First-principles data

Formula	Symmetry	Case	Theory	Remark	Electron effective mass m* [mₑ]
yttrium scandium aluminum nitride YScAl₂N₄	C2/m	-	DFT-PBEsol	doubtful	0.33
tantalum niobium oxide TaNbO₅	Pmc2₁	-1.5% uniaxial strain along [010]	AM05	-	0.72
hafnium zirconium oxide Hf₃ZrO₈	Pmm2	-	SCAN	-	1.04
PbSrGeO₄	P2₁2₁2₁	+1.5% biaxial strain in the (010) plane	DFT-PBE	doubtful	0.91